## amorphous InGaZnO4 (cooled at 3 K/ps), In atom (bonded to 6 O; 2.64 Å from the defect) at interstitial H (charge -1; as a hydroxyl; nearest metals Ga at 2.4 Å, Ga at 2.4 Å, In at 2.6 Å, In at 2.7 Å and In at 2.9 Å)
LAK on r2SCAN geometries results
remark: such values missed their lab check, which had only other elements; a learned potential made the glass; metals trap two of the electrons, and in HSE06 such forms are almost never as stable as charge +1; the sign means little, as η is near 1
¹¹⁵In NQCC (C_Q): -269 MHz